Computed values

r2SCAN+rVV10 gives the reaction [C4H10O2Si]H* + Ru(EtCp)2 → [C4H10O2Si]Ru(EtCp)* + EtCpH (Ru(EtCp)2 = bis(ethylcyclopentadienyl)ruthenium) at a full inhibitor layer of butyltrihydroxysilane (bound by Si(nBu)(OH)3 + H* → SiC4H11O2* + H2O; 2.8 per nm²) on amorphous SiO2 film surface with an areal OH density of 4.1/nm² (lateral cell area: 1.45 nm²) (remark: one patch of a glass that a learned potential made; the slab has a lower form) a r‡(H–C) for the reacting atoms of 1.36 Å, a r‡(Ru–O) for the reacting atoms of 2.22 Å, a r‡(O–H) for the reacting atoms of 1.23 Å, a shortest reacting Ru–C bond distance in the transition-state structure, of 5 of 2.27 Å and a d(Ru–C)_TS, longest of 5 reacting pairs of 3.03 Å.
r2SCAN+rVV10 gives the reaction O-H* + Mo(PhEt)2 → O-Mo(PhEt)(PhEt·H)* (Mo(PhEt)2 = bis(ethylbenzene)molybdenum) at a full inhibitor layer of bis(dimethylamino)dimethylsilane (bound by SiMe2(NMe2)2 + H* → SiC4H12N* + C2H7N; 1.8 per nm²) on amorphous Al2O3 film surface with an areal OH density of 7.2/nm² (lateral cell area: 1.11 nm²) (remark: a spectator ligand has slipped on or left its metal; an unconfirmed saddle; one patch of a glass that a learned potential made; the slab has a lower form) a r‡(H–C) for the reacting atoms of 1.38 Å, a r‡(Mo–O) for the reacting atoms of 2.13 Å, a r‡(O–H) for the reacting atoms of 1.45 Å and a r‡(Mo–C) for the reacting atoms of 2.16 Å.